formula; symmetry; system; functional; remark; result
RbCsAgAu3P2; Cm, monoclinic; -; TM; doubtful; electron effective mass m* 0.31 m_0
ZrTiSe3Te; P3m1, trigonal; -; HSE06; doubtful: it includes the strain energy of another functional's geometry; E_f -1.30 eV per atom
CuAuSn; I4/mmm; +4.5% uniaxial strain along [110]; MS0; -; mean atomic volume 17.7 Å³/atom
LiAlSnS4; I-4; -; r2SCAN+SOC; -; E_f -1.04 eV per atom
ScMo5; P4/mmm, tetragonal; -; PBEsol; -; intrinsic resistivity at 300 K 12.5 micro-ohm cm
Ba4NiPt; P2/m, monoclinic; -; AM05; -; density of states N(E) averaged over approximately EF ± 0.4 eV 0.657 states/eV per atom
CsRb2K2H5; C2/m; -; r2SCAN; -; compression modulus 12 GPa
CsNaMoCl6; P312, trigonal; +2.4% biaxial strain in the (0001) plane; PBEsol; without LO-TO splitting; highest optical phonon frequency at Γ 325 cm⁻¹
In3AlP2As2; Cmm2; -; r2SCAN; -; calculated VBM–CBM gap 1.12 eV
VB; Cmcm, orthorhombic; on the lattice of TiB; revTPSS; -; "density of states N(E) averaged over approximately EF ± 0.2 eV 0.387 states/eV per atom; Fermi velocity averaged over the Fermi surface 3.332 10⁵ m/s"
Ga4AlN4Sb; Imm2, orthorhombic; -; PET-MAD-S 1.6 (machine-learned potential); -; E_f -0.41 eV per atom
Nb2MoAu; P4/mmm, tetragonal; -; HSE06; -; lowest zone-center optical phonon frequency (negative if imaginary) 110.8 cm⁻¹